First-principles data

r2SCAN+rVV10 run on bare Si0.5Ge0.5(100), with buckled dimers (p(2×2)), surface Ge atom (bonded to H and 3 Si; 0.4 Å below the adsorbate-free surface's top heavy atom) beside reacted H2S (split into SH (on Si) and H (on Ge)), coverage 0.82 per nm² (remark: one random arrangement of the alloy; other products may be lower) finished: bond length Ge-H = 1.54 Å, shortest bond length Ge-Si = 2.41 Å, longest bond length Ge-Si = 2.46 Å